Q: What does PBEsol on HSE06 geometries give for a fluorine–titanium defect pair (FO–TiHf) in polar orthorhombic HfO$_{2}$ [No. 29] (charge 0, spin 1/2, on the O site with 3 Hf at a mean 2.10 Å, about C1 symmetry, nucleus: F with 1 Ti at 2.15 Å and 2 Hf at 2.26 to 2.27 Å, part of the defect, 2.15 Å from the atom with the most spin) (remark: the electron may be partly the host's own)?
A: The net spin on the atom (in its Voronoi cell) is 0.017 electrons.